{"formula": "amorphous HfO2 with 6.7×10¹⁴ OH/cm²", "case": "reaction O-H* + Hf(NMe2)4 → O-Hf(NMe2)3* + HNMe2 (Hf(NMe2)4 = tetrakis(dimethylamido)hafnium) at a full inhibitor layer of butylphosphonic acid (bound by BuPO3H2 + OH* → PC4H10O3* + H2O; 3.3 per nm²), in-plane cell area 1.19 nm²", "xc": "rev-vdW-DF2//r2SCAN+rVV10", "remark": "not checked against measurements; from a constrained structure, not a true saddle; one patch of a glass that a learned potential made", "E_TS relative to the separated reactants [eV]": 1.88, "reaction barrier from the adsorbed state [eV]": 2.58, "change in transition-state energy due to the inhibitor (inhibited − uninhibited, most favorable site on each) [eV]": 3.55}
{"formula": "the gas-phase ion-pair formation e⁻ + MnCl(CO)5 → Mn(CO)5⁺ + Cl⁻ + e⁻", "xc": "PBE0-D3(BJ)//ωB97X-D3(BJ)", "remark": "not checked against measurements", "minimum energy thermochemically required for the reaction at 0 K [eV]": 7.12}
{"formula": "layered hexagonal (held flat) AlN with Y on 16.7% of the cation sites", "case": "clamped to the wurtzite phase's (0001) plane at -1% biaxial strain, one quasi-random Al40Y8N48 cell", "xc": "GGA-PBEsol", "remark": "not checked against measurements", "relative energy with respect to the wurtzite film [meV per formula unit]": 422.9}
{"formula": "gas-phase reaction Ru(cyclo[CHCHCHCHN])(EtCp) + SiH(NH2)3 → RuH(cyclo[CHCHCHCHN]) + Si(NH2)3(cyclo[C(CH2CH3)CHCHCHCH])", "case": "second reactant: a molecular model of a hydride on nitride; surface modeled: silicon nitride", "xc": "transition-state theory with Eckart tunneling on ωB97M-V//ωB97X-D3(BJ)", "remark": "not checked against measurements; in ωB97M-V at 300 °C it's limited by the products' separation, so only an upper bound; another of the model's groups binds in the highest saddle, which may lie too low", "base-10 logarithm of the high-pressure-limit probability of reaction per collision at 100 °C": -47.1, "base-10 logarithm of the high-pressure-limit probability of reaction per collision at 200 °C": -36.9, "base-10 logarithm of the high-pressure-limit probability of reaction per collision at 300 °C": -30.2, "base-10 logarithm of the high-pressure-limit probability of reaction per collision at 400 °C": -25.5}
{"formula": "Ge (germanium)", "sg": "Fd-3m", "case": "fully relaxed (110)[1-10] shear deformation", "xc": "HSE06 on r2SCAN geometries", "remark": "on a coarse k-mesh that may miss the band edges", "band-gap energy at the highest point of the r2SCAN stress–strain curve [eV]": 0.00}
{"formula": "CH2CHC adsorbed on Si-terminated PtSi(011) (axes b < a < c)", "xc": "optB88-vdW//rev-vdW-DF2", "remark": "the same calculation in rev-vdW-DF2 missed its lab check", "E_form using CH4 gas and H2 gas as references [eV]": 3.72}
{"formula": "Cu(100) substrate with a pseudomorphic Ni coating", "xc": "rev-vdW-DF2", "remark": "the same calculation in r2SCAN+rVV10 missed its lab check on wetting", "energy per atom to add ML 1, referenced to strain-free bulk metal (negative if wetting) [eV]": 0.43, "formation energy per atom of monolayer 2 relative to the unstrained bulk metal [eV]": -0.07, "formation energy per atom of monolayer 3 relative to the unstrained bulk metal [eV]": 0.01, "difference in surface energy between the 1 ML-covered and clean substrate, film atoms referenced to the bulk metal [J m-2]": 1.06, "overlayer-to-subsurface energy difference per atom, E_sub − E_surf, for the first ML capped by one substrate layer [eV]": -0.37}
{"formula": "4H-silicon carbide", "sg": "P63mc", "case": "C interstitial, 4H polytype, charge 0, Cs symmetry, local vibrational mode: the 2nd highest of 4, an asymmetric Si-C-Si stretch", "xc": "HSE06 at r2SCAN's lattice", "remark": "the ground state's spin is unsure", "harm. freq. [1/cm]": 1038}
{"formula": "NH3(ad) + Cl(ad) → NH2(ad) + HCl(ad) on RhSi(011) (MnP prototype, Si termination, b < a < c)", "xc": "RPBE//rev-vdW-DF2", "remark": "not checked against measurements", "ΔE_rxn (species adsorbed separately) [eV]": 1.27}
{"formula": "Pca2₁ ZrO2:N (3.12% anion-site substitution, 1.56% of O sites vacant for charge compensation)", "case": "Zr32O61N2 supercell, -2% biaxial strain in the (001) film plane", "xc": "LDA", "remark": "not checked against measurements", "lattice constant a [Å]": 5.104, "cell parameter b [Å]": 4.920, "unit-cell edge c [Å]": 5.124}
{"formula": "NH2_ads → NH_ads + H_ads on silicon-terminated NbSi2(10-12)", "xc": "r2SCAN+rVV10//rev-vdW-DF2", "remark": "the same calculation in rev-vdW-DF2 missed its lab check; the surface itself rearranges", "E_a from the adsorbed reactant [eV]": 1.47}
{"formula": "freestanding (011)-oriented Hf0.5Zr0.5O2 thin film 6 cation layers thick, cut from the ferroelectric orthorhombic Pca2_1 phase", "case": "1 O²⁻ per 75 Å² in excess on the positive surface with an equal deficit on the negative surface, 1×2 cell, Hf and Zr occupying alternate planes, polar along c", "xc": "r2SCAN+rVV10", "remark": "not checked against measurements; the k-mesh can miss a band edge", "ionization potential E_vac − E_VBM at the positively polarized surface [eV]": 6.22, "IE of the P⁻ face [eV]": 5.93, "E_vac − E_CBM at the positive polar face [eV]": 2.26, "electron affinity of the negative polar surface [eV]": 1.97, "calculated electronic band gap (counting any surface states) [eV]": 3.96}
{"formula": "Ti:Hf0.5Zr0.5O2 in the antipolar Pbca phase, 6.25 cation% Ti", "case": "coherent with the (001) plane of the polar phase at +1% biaxial strain, in its own most stable orientation, one SQS supercell (Hf15Zr15Ti2O64)", "xc": "HSE06 on r2SCAN+rVV10 geometries", "remark": "not checked against measurements", "calculated electronic band gap (counting any defect levels) [eV]": 4.64}
{"formula": "Ta2C (tantalum hemicarbide)", "sg": "P-3m1", "case": "Ag incorporated on the Ta sublattice", "xc": "r²SCAN", "remark": "not checked against measurements", "Ag impurity formation energy, referenced to bulk Ag and bulk Ta [eV]": 4.03}
{"formula": "amorphous InGaZnO4 (cooled at 3 K/ps)", "case": "In atom (bonded to 6 O; 3.48 Å from the defect) at an O vacancy holding one H (charge -1; as H on metal; the missing O was bonded to 2 In and 1 Zn; nearest metals In at 1.8 Å, In at 1.8 Å, Zn at 2.0 Å, Ga at 3.0 Å and Ga at 3.4 Å)", "xc": "r²SCAN", "remark": "such values missed their lab check, which had only other elements; a learned potential made the glass; metals trap two of the electrons, and in HSE06 such forms are almost never as stable as charge +1", "¹¹⁵In quadrupolar coupling constant C_Q [MHz]": -141, "electric field gradient asymmetry parameter": 0.88}
{"formula": "wurtzite Ga0.75Sc0.25N with Gd on 16.7% of the cation sites", "case": "stress-free, one quasi-random Ga28Sc12Gd8N48 cell", "xc": "r²SCAN", "remark": "not checked against measurements", "κ_⊥ (static, perpendicular to c, fixed strain)": 11.74, "ε_∥(0) for E ∥ c at fixed strain": 15.47}
{"formula": "amorphous Al2O3 with 7.2×10¹⁴ OH/cm²", "case": "reaction O-[C3H9Si]* + MoOF4 → O-MoOF3* + [C3H9Si]F at a full inhibitor layer of (dimethylamino)trimethylsilane (bound by SiMe3(NMe2) + H* → SiC3H9* + C2H7N; 2.7 per nm²), less one molecule per cell,, in-plane cell area 1.11 nm²", "xc": "rev-vdW-DF2//r2SCAN+rVV10", "remark": "not checked against measurements; an unconfirmed saddle; one patch of a glass that a learned potential made; the slab has a lower form", "E_TS relative to the separated reactants [eV]": -0.27, "reaction barrier from the adsorbed state [eV]": 0.95}
{"formula": "gas-phase reaction MgCl(SH) → MgCl + SH", "xc": "CCSD(T)//PBE0-D3(BJ)", "remark": "not checked against measurements", "bond dissociation enthalpy at 298 K [kJ mol⁻¹]": 343.0}
{"formula": "adsorbate-free CoSi2(111) cut to expose an intact Si-Co-Si sandwich layer", "case": "surface Si atom (bonded to 3 Co and 2 Si, and to O of the adsorbate; level with the adsorbate-free surface's top heavy atom) beside reacted SOCl2 (split into OS (on Co and Si) and 2 × Cl (on Co and Si)), at a coverage of 0.91/nm²", "xc": "r2SCAN ΔSCF on r2SCAN+rVV10 geometries", "remark": "its lab check passed, but had no case like this; other products may be lower", "silicon 2p3/2 electron binding energy below the Fermi level after calibration against a single experimental peak [eV]": 99.77, "Si 2p3/2 binding energy shift relative to the substrate peak [eV]": 0.38, "initial-state contribution to the Si 2p3/2 core-level shift relative to the substrate peak [eV]": 0.31, "core-hole screening contribution to the Si 2p3/2 BE shift relative to the substrate signal [eV]": 0.07}
{"formula": "o-ZrO2 (Pca2₁, polar)", "case": "(011) film, 0% biaxial strain, single domain, axis 1 = long axis, axis 3 ∥ P (fluorite reference)", "xc": "GGA-PBEsol", "remark": "not checked against measurements", "piezoelectric coefficient e33 [C/m²]": -1.57, "piezoelectric coefficient e31 [C/m²]": -1.57, "piezoelectric coefficient e32 [C/m²]": -1.81, "piezoelectric coefficient e15 [C/m²]": -0.26, "piezoelectric coefficient e24 [C/m²]": 0.78}
{"formula": "gaseous SeBr3", "case": "name: selenium tribromide", "xc": "ωB97X-D3(BJ)", "harm. freq. (mode 1/6, ascending) [1/cm]": 65, "harm. freq. (mode 2/6, ascending) [1/cm]": 101, "harm. freq. (mode 3/6, ascending) [1/cm]": 103, "harm. freq. (mode 4/6, ascending) [1/cm]": 186, "harm. freq. (mode 5/6, ascending) [1/cm]": 218, "harm. freq. (mode 6/6, ascending) [1/cm]": 328}
{"formula": "SiO2(101) surface in the α-cristobalite phase with a silanol number of 4.9 OH/nm² (single silanols)", "case": "etch step (*O)SiF3 + HBr(g) → *OH + SiBrF3(g) (HBr breaking the last Si-O back bond; once the site has reacted with 2 HF), A_cell = 1.63 nm²", "xc": "HSE06-D3(BJ)//r2SCAN+rVV10 with a ωB97M-V cluster correction", "remark": "r2SCAN+rVV10 missed its lab check on barriers; a higher saddle may lie on the way; the saddle covers only a later part of the step; the saddle covers only part of the step", "E(TS) − E(adsorbed products) [eV]": 0.93}
{"formula": "fluorite-type platinum dialuminide", "case": "cell and coordinates from the r²SCAN meta-GGA", "xc": "PBEsol + Boltzmann transport with a constant mean free path", "remark": "the same calculation in r2SCAN missed its lab check", "apparent carrier density 1/(e·abs(⟨R_H⟩)) at 295 K [×10²² cm⁻³]": 12.2, "Hall mobility per nm of mean free path at 295 K [cm² V⁻¹ s⁻¹]": 0.624}
{"formula": "CCOH* on Ru(10-11)", "xc": "rev-vdW-DF2", "shortest interfacial C–Ru bond, adsorbate C to surface Ru [Å]": 2.01, "intra-adsorbate C–C bond length [Å]": 1.39, "C-O bond length of the adsorbed species [Å]": 1.34, "O-H bond length of the adsorbed species [Å]": 0.98}
{"formula": "GaSb", "sg": "F-43m", "case": "Sb vacancy at the intrinsic stacking fault on (111), charge +1", "xc": "PBEsol on r2SCAN geometries", "remark": "not checked against measurements", "dopant segregation energy at the site closest to the fault plane, taken from the side of the polar fault with the lower dopant energy, negative values meaning segregation is favored [eV]": -0.075}
{"formula": "gaseous Li(allyl)⁺", "case": "doublet, cation of: (allyl)lithium", "xc": "ωB97X-D3(BJ)", "net atomic charge of lithium in the Hirshfeld scheme [e]": 0.69, "allyl ligand charge (Hirshfeld) [e]": 0.31, "unpaired spin population on lithium from Hirshfeld analysis": 0.06, "Hirshfeld spin population on the allyl ligand": 0.94}
{"formula": "Al-terminated θ-CuAl2(100) with a flat, clean surface", "case": "(Al) subsurface layer 1.09 Å below the top layer as cut, in-plane cell area 115 Å²", "xc": "r2SCAN + Boltzmann transport", "remark": "this method missed its lab check on pure metals; the bare face reconstructs in this cell", "surface diffuseness 1 − p (0 = fully specular)": 0.468, "one surface's contribution to (ρ − ρ_0)d in a thick film, averaged over all current directions [μΩ cm nm]": 6.82, "Δρ·d per surface, thick-film limit, I ∥ [001] [μΩ cm nm]": 5.54, "Δρ·d per surface, thick-film limit, I ∥ [010] [μΩ cm nm]": 8.10, "1 - p, unrelaxed (0 for a specular surface)": 0.364, "resistivity size-effect coefficient per surface, Δρ × t, thick-film limit, diffuse limit (p = 0) [μΩ cm nm]": 14.59}
{"formula": "bare Cu(111)", "case": "Cl atom (in ClIn; bonded to In) of reacted InCl3 (split into ClIn (on Cu) and 2 × Cl (on Cu)), coverage 1.14 per nm²", "xc": "r2SCAN on r2SCAN+rVV10 geometries", "remark": "other products may be lower; a charge-transfer final state, so the main line may lie higher", "q_Bader(Cl) with the core hole (hole charge included) [e]": 0.04, "gain in QTAIM electron population of the adsorbate due to the core hole (exaggerates the charge transfer)": 0.82}
{"formula": "Ge–Si bond oxidation in GeH2(SiH3)-SiH3 (SiGe cluster model) by aqueous H2SO5", "case": "3 extra waters included explicitly, relative to the preassociated etchant at 1 M, single-step oxidation path", "xc": "B3LYP-D4/C-PCM", "remark": "this method missed its lab check; ωB97M-V's barriers for Ge and SiGe are far above those from measured etch rates", "Gibbs energy change at 25 °C on going from the structure at the foot of the ωB97M-V barrier to the one at its top [kJ mol⁻¹]": 108.9}
{"formula": "gas-phase reaction InMe2(OiPr) → InHMe2 + Me2CO", "xc": "ωB97M-V//PBE0-D3(BJ)", "remark": "not checked against measurements", "reaction enthalpy ΔH_r at T = 298 K [kJ mol⁻¹]": 89.5, "Gibbs free energy of reaction at 298 K and 1 bar [kJ mol⁻¹]": 39, "Gibbs free energy of reaction at 500 K and 1 bar [kJ mol⁻¹]": 3, "Gibbs free energy of reaction at 700 K and 1 bar [kJ mol⁻¹]": -33}
{"formula": "reaction of the HF2⁻ anion with Si(OSiH3)3–OH (model compound for SiO2) that cleaves the Si–O linkage in water", "case": "plus 3 explicit H2O, etchant conc. 1 M, proceeding associatively", "xc": "ωB97M-V/SMD//B3LYP-D4", "remark": "this method missed its lab check; the change with temperature is unreliable", "Gibbs free energy barrier at 80 °C (largest rise from the reactants or any preceding minimum) [kJ mol⁻¹]": 58.7, "per-bond log10 TST rate (rate in s⁻¹) for 1 M etchant at T = 80 °C": 4.2}
{"formula": "thermal ALD of Rh on Rh(111) from Rh(CH2CHCHCH2)Cp, then O2", "case": "doses: 10 Pa for 2 s then 100 Pa for 10 s, with 5 s purges", "xc": "a mean-field microkinetic model on r2SCAN+rVV10//rev-vdW-DF2 (worse than guessing on published processes)", "remark": "this model missed its lab check; the precursor already loosens a ligand as it lands; the model has no sink for the precursor's carbon, so any that stays limits growth; the slab's lower magnetic state isn't used; no growth of Rh, with solid C favoured; that may be false, as this functional puts deposition too far uphill", "net Rh loading per cycle at T = 100 °C [atoms/nm²]": 0.00}